Calculated properties

We ran HSE06 on r2SCAN geometries on an In atom (bonded to 6 O at 2.09 to 2.25 Å) in a-InGaZnO₄ (cooling rate 3 K/ps) (defect-free quenched configuration #1) (remark: such values missed their lab check, which had only other elements; a learned potential made the glass) and found that its ¹¹⁵In nuclear quadrupole coupling constant (C_Q) is 200 MHz.